Computed values

compound  symmetry  case  method  remark  result
Au-Ag compound AuAg₃  No. 194  (0001) slab, 4.8 Å thin film  WC  -  calculated band gap 0.00 eV
WMoAl10  P312  Cd substituting for Al (site 2 of 5), 1 in 30  LAK  -  density of states within about 0.4 eV of the Fermi level 0.195 states/eV per atom
tantalum oxide (Ta₂O₅)  -  (010) slab, ≈13 Å thick, O → S substitution at the outermost O sites  DFT-PBE  -  work function 4.26 eV
zirconium titanium sulfide (ZrTiS₄)  No. 11  (010) slab, 5.5 Å thin film  DFT-PBEsol  -  electron affinity 5.65 eV
MoCrS2Se2  P3m1  neutral Cr vacancy, 24-atom cell  rev-vdW-DF2  doubtful: the moment doesn't fit the electron count, so bands are partly filled on this k-mesh  net spin moment of the cell 1.876 μB; largest spin moment on one atom 0.745 μB
diamond-cubic Ge  No. 227  (001) slab, hydrogen-terminated film, 17.3 Å thick  DFT-PBEsol  doubtful: it includes the strain energy of another functional's geometry  surface energy relative to the bulk and H2 molecules 0.396 J/m²
Ag-Al compound AgAl  No. 59  with -1.2% equibiaxial strain applied parallel to (010)  DFT-PBE  -  density of states within about 0.4 eV of the Fermi level 0.275 states/eV per atom
lead selenide (PbSe)  -  (110) slab, ≈15 Å thick, Pb → Ge substitution at the outermost Pb sites  DFT-PBE  -  work function 4.94 eV
iridium palladium silicide (IrPdSi₂)  No. 25  Ga-for-Si substitution (site 4 of 6), doped with 16.7% gallium  rSCAN  -  density of states within about 0.4 eV of the Fermi level 0.288 states/eV per atom
Sb₂SSeTe  No. 160  freestanding sheet, layer number N = 1  PBE+D3(BJ)  doubtful  ionization potential 4.93 eV
cobalt nickel silicide (CoNiSi₂)  No. 31  -  DFT-PBE  -  density of states within about 0.2 eV of the Fermi level 0.335 states/eV per atom
cadmium zinc selenide (Cd₂ZnSe₃)  No. 119  (100) slab, 6.4 Å thin film  DFT-PBE  -  mean distance to the nearest neighbour 2.547 Å; distance between the film's outermost nuclei 4.680 Å; shortest distance between two atoms 2.446 Å
Rh2O3  R-3c  (0001) surface, 6.9 Å film  DFT (LDA)  -  ionization potential 5.21 eV
SiGe₅N₈  No. 6  -  DFT-PBE  -  calculated widest gap near the Fermi level 2.268 eV; calculated gap between filled and empty levels 2.268 eV
Nb₂CSn MAX phase  -  N-for-C substitution, doped with 25% nitrogen  DFT-PBEsol  -  density of states within about 0.4 eV of the Fermi level 0.514 states/eV per atom
gallium aluminum nitride (GaAl₂N₃)  No. 156  Sn-for-Al substitution (site 2 of 2), substitution level 1/8  DFT-PBEsol  -  lattice constant a 3.166 Å; lattice constant c 7.754 Å; mean distance from the doped site to its 4 nearest neighbours 2.092 Å; change in volume per atom 4.123 %